Computed values

compound; space group; case; theory; remark; result; experiment
NaAlTiSe4; I-4, #82; -; DFT (PBEsol); -; volume 28 Å³/atom; -
Ti2W2AgCu5; P4mm, #99; -; r2SCAN+rVV10; doubtful: it includes the strain energy of another functional's geometry; formation energy 0.1 eV/atom; -
Pt4NiGa; Cmmm; spins ferromagnetic; BLYP; -; "density of states within about 0.4 eV of the Fermi level 0.818 states/eV per atom; spin polarisation near the Fermi level -14.53 %; largest spin moment on one atom 0.472 μB"; -
SbCl5; P63/mmc, #194; -; DD-RSH-CAM; -; calculated smallest direct gap 5.218 eV; -
Ge7STe6; R-3m; -; OFR2; doubtful: it includes the strain energy of another functional's geometry; formation energy -0.1 eV/atom; -
CaPb2S3; P-3m1, #164; -; WC; -; bulk modulus 61 GPa; -
SiO2; P6322, #182; -; HSE06 hybrid DFT; -; calculated band gap 7.3 eV; SiO2 (hexagonal, P3121): band gap 8.9 eV (direct)
Pt3AuPd2Cu6; I4mm, #107; +1.5% biaxial strain in the (100) plane; r2SCAN meta-GGA; doubtful: the average over energy may be far from the value at the Fermi level itself, and can even change the other way; density of states within about 0.4 eV of the Fermi level 0.716 states/eV per atom; -
Hg4S3Te; Pm, #6; -; Stillinger-Weber (force field); -; lowest optical phonon at the zone centre (negative if imaginary) 45.36 cm⁻¹; -
Cu2SiS3; Cc; on the lattice of Cu2SiSe3; HSE06 hybrid DFT; -; calculated smallest direct gap 2.529 eV; -
WPd3Rh5; Imm2, #44; -; optB88-vdW; -; density of states within about 0.2 eV of the Fermi level 1.013 states/eV per atom; -
Cs2AgCl; Cmcm, #63; -; r2SCAN meta-GGA; -; lowest optical phonon at the zone centre (negative if imaginary) 17.11 cm⁻¹; -
MnFe2In; P4/mmm, #123; -; DFT (PBEsol); -; "density of states within about 0.2 eV of the Fermi level 0.873 states/eV per atom; mean Fermi velocity 2.403 10⁵ m/s; spin polarisation near the Fermi level -32.18 %; shear modulus (Hill average) 52.59 GPa; Young's modulus (Hill average) 139.1 GPa; elastic constant C11 170.3 GPa"; -
antifluorite Mg2C; -; -0.75% biaxial strain in the (001) plane; DFT (PBEsol); doubtful; electron effective mass 0.26 m_e; -
Si2S3Se; P-1, #2; P-1 order with 50% unlike pairs; r2SCAN+D4; -; hole mass (harmonic mean over directions) 1.685 m_e; -
PbCdF4; P4/mmm, #123; at 20 GPa; mBEEF; -; electron effective mass 0.46 m_e; -
Hf3Sn2; P4/mbm, #127; -; MS-B86bl; -; formation energy -0.4 eV/atom; -
PtSi4; Ccce, #68; at 5 GPa; DFT-LDA; -; density of states within about 0.2 eV of the Fermi level 0.107 states/eV per atom; -
In5N2Sb3; Imm2, #44; -; MS1; -; density of states within about 0.2 eV of the Fermi level 0.243 states/eV per atom; -
NaZnAsO4; I-4; -; HSEsol; -; calculated smallest direct gap 5.184 eV; -
Se; C2221, #20; -2% uniaxial strain along [010]; DFT-LDA; doubtful: it relaxed to a cell whose proportions differ from the given one's by over 8%; electron effective mass 0.89 m_e; -
FeCoIn; I4mm, #107; -; DFT (PBEsol); -; bulk modulus 144 GPa; -
C7H8N4Te; P21, #4; -; HSE06+D3(BJ); doubtful; hole mass (harmonic mean over directions) 6.573 m_e; -
Er3Y5Mn2Pt2; I-4m2, #119; -; DFT (PBE); -; volume 26 Å³/atom; -